Within SevenNet-l3i5 (machine-learned potential), Sr3Zr2NbO9 (space group P-3m1) (remark: doubtful: the cell and its end members may not have kept one structure) is found to have an alloy formation enthalpy from the Pm-3m parent compounds SrNbO3 and SrZrO3 of 22.59 meV/atom.